substitutional N on an O site near the amorphous HfO₂/amorphous In₃GaZn₂O₈ interface, within non-crystalline In₃GaZn₂O₈, 2.6 Å from interface no. 1 / TASK (remark: one site in one model; shallow levels aren't counted; includes a wider rearrangement of the stack; a more oxidized form may be more stable; its depth differs with its charge) / preferred charge state for a Fermi level at the valence band top of amorphous In₃GaZn₂O₈: 5 e / stable charge state with the Fermi level at the conduction band minimum of a-In₃GaZn₂O₈: -1 e